{"formula": "monoclinic Hf6P2N", "sg": "C2/m, monoclinic", "xc": "r2SCAN", "plasma frequency [eV]": 3.20, "rms Fermi velocity [×10⁵ m/s]": 3.96, "resistivity times mean free path [×10⁻¹⁶ Ω m²]": 19.7, "lowest plasma frequency [eV]": 2.22, "highest plasma frequency [eV]": 4.02, "resistivity times mean free path along best axis [×10⁻¹⁶ Ω m²]": 12.5}
{"formula": "monoclinic CrMo4V8", "sg": "C2/m, monoclinic", "xc": "r2SCAN", "plasma frequency [eV]": 4.60, "rms Fermi velocity [×10⁵ m/s]": 3.27, "resistivity times mean free path [×10⁻¹⁶ Ω m²]": 8.66, "lowest plasma frequency [eV]": 4.26, "highest plasma frequency [eV]": 4.98, "resistivity times mean free path along best axis [×10⁻¹⁶ Ω m²]": 7.52}
{"formula": "tetragonal CuPt9Nb2", "sg": "P4/mmm, tetragonal", "xc": "r2SCAN", "plasma frequency [eV]": 2.77, "rms Fermi velocity [×10⁵ m/s]": 3.24, "resistivity times mean free path [×10⁻¹⁶ Ω m²]": 24.0, "lowest plasma frequency [eV]": 2.62, "highest plasma frequency [eV]": 2.84, "resistivity times mean free path along best axis [×10⁻¹⁶ Ω m²]": 23.4}
{"formula": "orthorhombic Am2NpN4", "sg": "Pbam, orthorhombic", "xc": "r2SCAN", "plasma frequency [eV]": 0.36, "rms Fermi velocity [×10⁵ m/s]": 0.67, "resistivity times mean free path [×10⁻¹⁶ Ω m²]": 271, "lowest plasma frequency [eV]": 0.10, "highest plasma frequency [eV]": 0.47, "resistivity times mean free path along best axis [×10⁻¹⁶ Ω m²]": 170}
{"formula": "orthorhombic AlHfMg14", "sg": "Amm2, orthorhombic", "xc": "r2SCAN", "plasma frequency [eV]": 4.07, "rms Fermi velocity [×10⁵ m/s]": 5.51, "resistivity times mean free path [×10⁻¹⁶ Ω m²]": 18.0, "lowest plasma frequency [eV]": 3.55, "highest plasma frequency [eV]": 4.33, "resistivity times mean free path along best axis [×10⁻¹⁶ Ω m²]": 16.4}
{"formula": "orthorhombic NbAs", "sg": "Pnma, orthorhombic", "xc": "r2SCAN", "plasma frequency [eV]": 2.85, "rms Fermi velocity [×10⁵ m/s]": 3.97, "resistivity times mean free path [×10⁻¹⁶ Ω m²]": 25.7, "lowest plasma frequency [eV]": 2.43, "highest plasma frequency [eV]": 3.15, "resistivity times mean free path along best axis [×10⁻¹⁶ Ω m²]": 19.4}
{"formula": "orthorhombic Al2NiLa", "sg": "Cmcm, orthorhombic", "xc": "r2SCAN", "plasma frequency [eV]": 3.68, "rms Fermi velocity [×10⁵ m/s]": 4.47, "resistivity times mean free path [×10⁻¹⁶ Ω m²]": 17.5, "lowest plasma frequency [eV]": 3.32, "highest plasma frequency [eV]": 4.16, "resistivity times mean free path along best axis [×10⁻¹⁶ Ω m²]": 13.9}
{"formula": "tetragonal Pd4Ca2Ge3Sb", "sg": "P-4m2, tetragonal", "xc": "r2SCAN", "plasma frequency [eV]": 4.77, "rms Fermi velocity [×10⁵ m/s]": 6.46, "resistivity times mean free path [×10⁻¹⁶ Ω m²]": 14.6, "lowest plasma frequency [eV]": 2.59, "highest plasma frequency [eV]": 5.54, "resistivity times mean free path along best axis [×10⁻¹⁶ Ω m²]": 10.8}